DFT results

## AgSnSe (space group P21/c)
r2SCAN+rVV10 results
interband ε_2 averaged over 800–2500 nm: 7.7

## GaH4Br (space group P1)
r2SCAN+rVV10 results
average Bader charge of Ga: 0.65 e
average Bader charge of H: -0.01 e
average Bader charge of Br: -0.62 e

## Ba-Rh-Sn compound BaRhSn5 (space group P4/mmm)
r²SCAN results
resistivity × MFP, worst axis: 34.7 ×10⁻¹⁶ Ω m²

## La-Ni-Ir compound LaNi4Ir (space group Cmmm)
r²SCAN results
ε_1 at 633 nm: -7.2
imaginary permittivity ε″ at 633 nm: 28

## C9H16B9NO (space group P-1)
r2SCAN+rVV10 results
O 2p electron count per atom (filled states): 4.5
occupied O 2p band center relative to the valence band maximum: -5.12 eV
N 2p electron count per atom (filled states): 3.9
occupied N 2p band center relative to the valence band maximum: -6.11 eV

## calcium palladium germanide (Ca2Pd6Ge) (space group C2/m)
r²SCAN results
interband contribution to ε_2 at 3 eV: 9.9
interband contribution to ε_2 at 5 eV: 5.4

## W-Fe-Co compound W2Fe3Co (space group P63/mmc)
r²SCAN results
V_zz(W): -4.12 ×10²¹ V/m²
W quadrupolar asymmetry parameter η_Q: 0.00
V_zz(Fe): -2.66 ×10²¹ V/m²
Fe quadrupolar asymmetry parameter η_Q: 0.53
V_zz(Co): -5.11 ×10²¹ V/m²
Co quadrupolar asymmetry parameter η_Q: 0.00

## yttrium zinc telluride (Y3ZnTe2) (space group Immm)
r2SCAN+rVV10 results
plasma frequency: 2.90 eV
root-mean-square Fermi velocity: 4.36 ×10⁵ m/s
interconnect figure of merit ρλ: 26.4 ×10⁻¹⁶ Ω m²
minimum unscreened plasma frequency: 2.53 eV
maximum plasma frequency: 3.35 eV
ρ_0λ along the best axis: 19.9 ×10⁻¹⁶ Ω m²

## barium silver phosphide (BaAg2P2) (space group I4/mmm)
r²SCAN results
interband contribution to ε_2 at 3 eV: 9.6
interband contribution to ε_2 at 5 eV: 7.9

## V-Ru-Ir compound V3RuIr6 (space group P21/m)
r²SCAN results
density of states at the Fermi energy including spin-orbit interaction: 0.54 per eV per atom
spin-orbit-corrected cohesive energy E_coh: 6.32 eV atom⁻¹

## In-Sn compound InSn (space group Cmmm)
r²SCAN results
interband contribution to ε_2 at 3 eV: 7.2
interband contribution to ε_2 at 5 eV: 1.3

## Mn-Co-Ni compound MnCoNi4 (space group Pmmm)
r²SCAN results
d ln M/d ln V: 0.71
modulus of hydrostatic compression: 188 GPa

## strontium copper germanide (SrCu2Ge2) (space group I4/mmm)
r²SCAN results
elastic constant C11: 163 GPa
elastic constant C12: 26.0 GPa
elastic constant C13: 52.4 GPa
elastic constant C33: 137 GPa
elastic constant C44: 48.8 GPa
elastic constant C66: 36.4 GPa

## Ca-Pt-Sn compound Ca3Pt2Sn4 (space group C2/m)
r²SCAN results
average QTAIM atomic volume of Ca: 14.8 Å3
average QTAIM atomic volume of Pt: 30.3 Å3
average QTAIM atomic volume of Sn: 30.3 Å3

## Rb2CuPS4 (space group Fddd)
r2SCAN+rVV10 shifted to the HSE06 gap results
refractive index along the a axis at 589 nm: 2.19
index of refraction along b at a wavelength of 589 nm: 2.04
RI at 589 nm (along c): 2.01

## Cs3Sr2CaF9 (space group P-3m1)
r2SCAN+SOC results
magnitude of the valence-band spin splitting: 0.00 meV
k-linear spin-splitting coefficient of the valence band: 0.00 eV Å
conduction-electron spin splitting: 0.00 meV
conduction band spin splitting parameter α_c: 0.00 eV Å

## C16H15NO3S2 (space group P-1)
r2SCAN+rVV10 results
electron effective mass m_e* at 10° to [110]: 2.8 m₀
electron effective mass m_e* at 19° to [101]: 9.9 m₀
electron effective mass m_e* at 15° to [011]: 31 m₀

## Ca6GaAl (space group I4/mmm)
r²SCAN results
elastic constant C11: 46.5 GPa
elastic constant C12: 10.1 GPa
elastic constant C13: 18.6 GPa
elastic constant C33: 34.9 GPa
elastic constant C44: 22.4 GPa
elastic constant C66: 19.4 GPa

## Ir-Zn-Ga compound Ir6ZnGa5 (space group Immm)
r²SCAN results
resistivity × MFP, worst axis: 22.0 ×10⁻¹⁶ Ω m²

## C13H15NO4Zn (space group P-1)
r2SCAN+rVV10 results
m_h* (∥ c): 2.1 m₀
hole effective mass at 18° from [1−10]: 20 m₀

## Y-Ir-Ga compound Y2Ir2Ga3 (space group C2/m)
r²SCAN results
elastic constant C46: 2.0 GPa

## Tl2CaO4 (space group Cmcm)
r²SCAN results
average Bader charge of Tl: 1.54 e
average Bader charge of Ca: 1.61 e
average Bader charge of O: -1.17 e

## lanthanum yttrium silicide (LaYSi2) (space group Amm2)
r²SCAN results
d ln M/d ln V: -0.02
modulus of hydrostatic compression: 79.0 GPa

## Rb2ZrW3O12 (space group C2)
r2SCAN shifted to the HSE06 gap results
index of refraction along b at a wavelength of 589 nm: 2.00
refractive index at 54° from [001] at a wavelength of 589 nm: 2.06
refractive index for 589 nm light polarised at an angle of 19° to the a-axis: 2.11